{"compound": "Ba3HfO9Sn2", "space_group": "P-3m1", "method": "vdW-DF-cx", "theoretical largest gap near EF [eV]": 2.386, "theoretical E_LUMO − E_HOMO [eV]": 2.386}
{"compound": "PtSSe", "system": "Br-for-Se substitution (Br_{Se}) in a sheet, 1-in-12 replacement", "method": "r²SCAN+SOC", "theoretical largest gap near EF [eV]": 1.345}